First-principles data

B2GP-PLYP-D3(BJ)//ωB97X-D3(BJ) predicts that the gas-phase DEA reaction GaHF + e⁻ → GaF + H⁻ (remark: not checked against measurements) has a thermochemical threshold energy at 0 K of 0.28 eV.

CCSD(T)//ωB97X-D3(BJ) predicts that the gas-phase dissociative electron attachment e⁻ + HfCl3(SMe) → HfCl3 + SMe⁻ (remark: not checked against measurements) has a thermochemical threshold energy at 0 K of 2.07 eV.

r2SCAN-D4//ωB97X-D3(BJ) predicts that the gas-phase dissociative ionization e⁻ + VCl3(NHMe) → VCl2(NHMe) + Cl⁺ + 2 e⁻ (remark: not checked against measurements) has a thermochemical threshold energy at 0 K of 16.83 eV.

ωB97M-V//ωB97X-D3(BJ) predicts that the gas-phase dissociative ionization e⁻ + Mo(PhEt) → Mo + PhEt⁺ + 2 e⁻ (PhEt: ethylbenzene) (remark: not checked against measurements) has a thermochemical threshold energy at 0 K of 9.80 eV.

B2GP-PLYP-D3(BJ)//ωB97X-D3(BJ) predicts that the gas-phase dissociative ionization e⁻ + Mo(EtCp)H2 → MoH2⁺ (rearranged) + EtCp + 2 e⁻ (remark: not checked against measurements) has a thermochemical threshold energy at 0 K of 10.63 eV.

PBE0-D3(BJ)//ωB97X-D3(BJ) predicts that the gas-phase dissociative ionization e⁻ + Mo(O)MeCl → Mo(O)Me⁺ + Cl + 2 e⁻ (remark: not checked against measurements) has a thermochemical threshold energy at 0 K of 12.19 eV.

PBE0-D3(BJ)//ωB97X-D3(BJ) predicts that the gas-phase electron-impact dissociative ionization SiH3(SH) + e⁻ → SH⁺ + SiH3 + 2e⁻ (remark: not checked against measurements) has a thermochemical threshold energy at 0 K of 14.00 eV.

PBE0-D3(BJ)//ωB97X-D3(BJ) gives dissociative electron attachment to gas-phase SiH2(OH)2 yielding SiH(OH)2⁻ + H (remark: not checked against measurements) a thermochemical threshold energy at 0 K of 2.81 eV.

r2SCAN-D4//ωB97X-D3(BJ) gives the gas-phase ion-pair formation e⁻ + TiCl4(PMe3) → TiCl3(PMe3)⁺ + Cl⁻ + e⁻ (remark: not checked against measurements) a thermochemical threshold energy at 0 K of 6.57 eV.

ωB97M-V//ωB97X-D3(BJ) gives NH2⁻ formation from Ta(NH2)2 by gas-phase DEA with loss of neutral Ta(NH2) (remark: not checked against measurements) a thermochemical threshold energy at 0 K of 3.71 eV.

ωB97M-V//ωB97X-D3(BJ) predicts that the gas-phase dissociative ionization e⁻ + InMe(OAc) → In(OAc)⁺ + CH3 + 2 e⁻ (remark: not checked against measurements) has a thermochemical threshold energy at 0 K of 9.55 eV.

PBE0-D3(BJ)//ωB97X-D3(BJ) gives the gas-phase dissociative ionization e⁻ + AlHFCl → AlFCl⁺ + H + 2 e⁻ (remark: not checked against measurements) a thermochemical threshold energy at 0 K of 11.72 eV.

PBE0-D3(BJ)//ωB97X-D3(BJ) predicts that the gas-phase dissociative ionization e⁻ + W(CO)4(CNMe) → W(CO)4⁺ + CNMe + 2 e⁻ (CNMe: methyl isocyanide) (remark: not checked against measurements) has a thermochemical threshold energy at 0 K of 10.47 eV.

PBE0-D3(BJ)//ωB97X-D3(BJ) predicts that electron-impact cracking of RhOI gas to RhI⁺ + O + 2e⁻ (remark: not checked against measurements; includes a large, rough spin-orbit shift; a ground state's spin is unsure) has a thermochemical threshold energy at 0 K of 11.86 eV.

CCSD(T)//ωB97X-D3(BJ) predicts that the gas-phase DEA reaction Ge(O)H2 + e⁻ → Ge(O)H + H⁻ (remark: not checked against measurements) has a thermochemical threshold energy at 0 K of 2.26 eV.

CCSD(T)//ωB97X-D3(BJ) gives the gas-phase ion-pair dissociation e⁻ + PtOCl2 → PtOCl⁺ + Cl⁻ + e⁻ (remark: not checked against measurements; a ground state's spin is unsure) a thermochemical threshold energy at 0 K of 9.04 eV.

CCSD(T)//ωB97X-D3(BJ) predicts that the gas-phase dissociative ionization e⁻ + TiCl(NMe2) → Ti(NMe2) + Cl⁺ + 2 e⁻ (remark: not checked against measurements; a ground state's spin is unsure) has a thermochemical threshold energy at 0 K of 18.14 eV.

r2SCAN-D4//ωB97X-D3(BJ) predicts that the gas-phase dissociative electron attachment e⁻ + Co(MeCp)2 → Co(MeCp) + MeCp⁻ (remark: not checked against measurements) has a thermochemical threshold energy at 0 K of 2.55 eV.

ωB97M-V//ωB97X-D3(BJ) predicts that the gas-phase dissociative electron attachment e⁻ + ReCl3 → ReCl2⁻ + Cl (remark: not checked against measurements) has a thermochemical threshold energy at 0 K of 0.89 eV.

PBE0-D3(BJ)//ωB97X-D3(BJ) gives the gas-phase ion-pair formation e⁻ + Ru(allyl)Cl(CO)3 → Ru(allyl)Cl(CO)2⁻ + CO⁺ + e⁻ (remark: not checked against measurements) a thermochemical threshold energy at 0 K of 13.59 eV.

CCSD(T)//ωB97X-D3(BJ) predicts that the gas-phase dissociative electron attachment e⁻ + MgCpBr → MgCp⁻ + Br (remark: not checked against measurements) has a thermochemical threshold energy at 0 K of 3.31 eV.

B2GP-PLYP-D3(BJ)//ωB97X-D3(BJ) predicts that the gas-phase ion-pair formation e⁻ + GaH3(SMe2) → GaH2(SMe2)⁺ + H⁻ + e⁻ (remark: not checked against measurements) has a thermochemical threshold energy at 0 K of 8.39 eV.

PBE0-D3(BJ)//ωB97X-D3(BJ) gives the gas-phase ion-pair dissociation e⁻ + SiCl2I → SiCl2⁺ + I⁻ + e⁻ (remark: not checked against measurements) a thermochemical threshold energy at 0 K of 8.11 eV.

ωB97M-V//ωB97X-D3(BJ) predicts that the gas-phase DEA pathway of SiCl3(OAc) with SiCl3⁻ as the ionic fragment and OAc as the neutral fragment (remark: not checked against measurements) has a thermochemical threshold energy at 0 K of 2.06 eV.